Simulation summary

MgZnSi2O6 [Pmc21] was studied in PBE, where its formation energy equals -2.31 eV/atom.
A freestanding sheet of cadmium fluoride (CdF2) was studied in PET-OMAD-S (machine-learned potential), where its mean in-plane Young's modulus of the sheet equals 39.15 N/m.
Within PBEsol, ordered CsBr0.5I0.5 [P4/mmm] is found to have a shear modulus (Hill average) of 4.95 GPa, a Young's modulus (Hill average) of 12.91 GPa, an elastic constant C11 of 17.48 GPa, an elastic constant C12 of 12.40 GPa and an elastic constant C13 of 3.05 GPa.
Fe3Cu [Cmmm] was studied in WC, where its density of states within about 0.2 eV of the Fermi level equals 0.906 states/eV per atom, its spin polarisation near the Fermi level equals -24.69 % and its largest spin moment on one atom equals 2.430 μB.